Simulation summary

Calculations on the band of the twist of CH2 bonded to two Mo and N (one mode per cell) at the reacting site after the step NMe2* → MeN=CH2* + H* (earlier: NMe2 is adsorbed alone) on clean Mo(110) (cell area 1.1 nm²) with r²SCAN+rVV10 (remark: such values missed their lab check in r2SCAN+rVV10; the product may have lower forms) yield a harmonic frequency ω of 1045 cm^-1 and a harmonic vibrational frequency upon H-to-D isotopic substitution of 786 cm^-1.